Computed values

G0W0@r2SCAN (with r2SCAN's spin-orbit coupling added) gives Sr2ScSbO6 [P21/c] a calculated least direct gap by G0W0 with spin-orbit coupling of 6.57 eV and a calculated excess of the least direct gap over the band gap by G0W0 with spin-orbit coupling of 0.00 eV.